Calculated properties

DFT (r2SCAN) predicts that Co<sub>3</sub>AuGa<sub>2</sub> in Pmma, orthorhombic (remark: the magnetic order is undecided) has a highest magnetic moment on any atom of 1.72 μ_B, a saturation magnetic polarisation J<sub>s</sub> of 0.70 T, a Fermi-level spin polarization magnitude of 51 % and a min(E<sub>non</sub>-FM) − E<sub>FM</sub> of 3 meV per magnetic atom.
r2SCANh predicts that barium cuprate (BaCuO<sub>2</sub>) in P4<sub>2</sub>/mmc, tetragonal has a highest magnetic moment on any atom of 0.57 μ_B and a saturation magnetic polarisation J<sub>s</sub> of 0.00 T.
DFT (r2SCAN) predicts that FeCoPd10 in P3m1 has a highest magnetic moment on any atom of 3.60 μ_B, a saturation magnetic polarisation J<sub>s</sub> of 0.61 T, a Fermi-level spin polarization magnitude of 73 % and a min(E<sub>non</sub>-FM) − E<sub>FM</sub> of 54 meV per magnetic atom.
DFT (r2SCAN) predicts that LiSc<sub>5</sub>Al<sub>2</sub> in P4/mmm, tetragonal has a highest magnetic moment on any atom of 0.36 μ_B, a saturation magnetic polarisation J<sub>s</sub> of 0.00 T, a Fermi-level spin polarization magnitude of 0.00 % and a min(E<sub>non</sub>-FM) − E<sub>FM</sub> of -10 meV per magnetic atom.
r2SCAN+U+rVV10 gives NiV<sub>2</sub>MoO<sub>9</sub> in C2/m, monoclinic (remark: the magnetic order is undecided) a highest magnetic moment on any atom of 1.68 μ_B, a saturation magnetic polarisation J<sub>s</sub> of 0.16 T and a min(E<sub>non</sub>-FM) − E<sub>FM</sub> of -1 meV per magnetic atom.
r2SCAN+rVV10 predicts that TlCrTe2 in R-3m has a highest magnetic moment on any atom of 3.28 μ_B, a saturation magnetic polarisation J<sub>s</sub> of 0.32 T, a Fermi-level spin polarization magnitude of 85 % and a min(E<sub>non</sub>-FM) − E<sub>FM</sub> of 17 meV per magnetic atom.
DFT (r2SCAN) gives Ag<sub>2</sub>Pd<sub>2</sub>O<sub>7</sub> in Pmmm, orthorhombic a highest magnetic moment on any atom of 0.22 μ_B, a saturation magnetic polarisation J<sub>s</sub> of 0.05 T, a Fermi-level spin polarization magnitude of 78 % and a min(E<sub>non</sub>-FM) − E<sub>FM</sub> of 6 meV per magnetic atom.
DFT (r2SCAN) gives MnAuHg in Amm2 a highest magnetic moment on any atom of 4.22 μ_B, a saturation magnetic polarisation J<sub>s</sub> of 0.00 T, a Fermi-level spin polarization magnitude of 8 % and a min(E<sub>non</sub>-FM) − E<sub>FM</sub> of -64 meV per magnetic atom.
DFT (r2SCAN) predicts that Hf23Ti8MoO64 in Cm (remark: the magnetic order is undecided) has a highest magnetic moment on any atom of 1.20 μ_B and a saturation magnetic polarisation J<sub>s</sub> of 0.02 T.
DFT (r2SCAN) predicts that gadolinium oxyhydride (GdHO) in F-43m, cubic has a highest magnetic moment on any atom of 6.86 μ_B, a saturation magnetic polarisation J<sub>s</sub> of 0.00 T and a min(E<sub>non</sub>-FM) − E<sub>FM</sub> of -6 meV per magnetic atom.
r2SCAN+rVV10 gives KBaMn<sub>3</sub>As<sub>3</sub> in P4/nmm, tetragonal a highest magnetic moment on any atom of 3.95 μ_B, a saturation magnetic polarisation J<sub>s</sub> of 0.00 T and a min(E<sub>non</sub>-FM) − E<sub>FM</sub> of -436 meV per magnetic atom.
DFT (r2SCAN) predicts that Mn2CoBe3 in P63/mmc has a highest magnetic moment on any atom of 3.33 μ_B, a saturation magnetic polarisation J<sub>s</sub> of 0.00 T, a Fermi-level spin polarization magnitude of 0.00 % and a min(E<sub>non</sub>-FM) − E<sub>FM</sub> of -165 meV per magnetic atom.
r2SCAN+U predicts that NiTi<sub>2</sub>O<sub>5</sub> in Cmcm, orthorhombic has a highest magnetic moment on any atom of 1.68 μ_B, a saturation magnetic polarisation J<sub>s</sub> of 0.00 T and a min(E<sub>non</sub>-FM) − E<sub>FM</sub> of -2 meV per magnetic atom.
DFT (r2SCAN) gives GdAg<sub>18</sub>Rh<sub>5</sub>F<sub>36</sub> in C2/m, monoclinic (remark: the magnetic order is undecided) a highest magnetic moment on any atom of 6.83 μ_B, a saturation magnetic polarisation J<sub>s</sub> of 0.10 T and a min(E<sub>non</sub>-FM) − E<sub>FM</sub> of 0.0 meV per magnetic atom.
DFT (r2SCAN) predicts that MnCoSn<sub>4</sub> in I422, tetragonal has a highest magnetic moment on any atom of 3.29 μ_B, a saturation magnetic polarisation J<sub>s</sub> of 0.00 T, a Fermi-level spin polarization magnitude of 0.00 % and a min(E<sub>non</sub>-FM) − E<sub>FM</sub> of -55 meV per magnetic atom.
SCAN gives Ba4RuO5 in Immm (remark: the magnetic order is undecided) a highest magnetic moment on any atom of 1.16 μ_B, a saturation magnetic polarisation J<sub>s</sub> of 0.12 T, a Fermi-level spin polarization magnitude of 100 % and a min(E<sub>non</sub>-FM) − E<sub>FM</sub> of -1 meV per magnetic atom.